Computed values

alpha-quartz O2Si, iridium in an interstitial position (Ir_i), net spin 0 μB at charge -1 and 1 μB at charge -2, in a metastable form at charge -2 by HISS (remark: one vibration describes it poorly; such values missed their lab check) => Huang–Rhys factor in charge state -1, starting from the geometry of charge state -2 61, effective phonon energy at charge -1, -1/-2 configuration coordinate 23 meV, effective phonon energy at charge -2, -1/-2 configuration coordinate 24 meV, 0 K emission peak width (FWHM) for capture of a VBM hole by the -2 charge state 0.52 eV
monoclinic HfO2 in P2_1/c, no. 14, selenium-for-oxygen substitution (Se_O), on the O site with 4 Hf neighbours at a mean 2.20 Å, net spin 0 μB at charge +6 and 1 μB at charge +5, in a metastable form at charge +6 by DFT-r2SCAN (remark: it has rearranged away from the named sites; one charge is never the lowest (negative U); an unsure charge correction; one vibration describes it poorly; one charge would lose its carrier to a band; from an extrapolated curve; such values missed their lab check) => Huang–Rhys factor in charge state +6, starting from the geometry of charge state +5 60
4H-SiC in P63mc, interstitial Co, net spin 2 μB at charge +1 and 1 μB at charge 0, in a metastable form at charge 0 by DFT-HSE06 (remark: one charge is never the lowest (negative U); a lower electronic state was found; one vibration describes it poorly; such values missed their lab check) => Huang–Rhys factor in charge state +1, starting from the geometry of charge state 0 42, effective phonon energy at charge +1, +1/0 configuration coordinate 25 meV, Huang–Rhys factor in charge state 0, starting from the geometry of charge state +1 39, effective phonon energy at charge 0, +1/0 configuration coordinate 22 meV, 0 K emission peak width (FWHM) for capture of a VBM hole by the 0 charge state 0.30 eV
β-N4Si3, oxygen-for-nitrogen substitution (O_N), on the N site with 3 Si neighbours at a mean 1.73 Å, net spin 0 μB at charge +1 and 1 μB at charge 0 by DD-r2SCAN (remark: one charge is never the lowest (negative U); one vibration describes it poorly; from an extrapolated curve; such values missed their lab check) => Huang–Rhys factor in charge state 0, starting from the geometry of charge state +1 72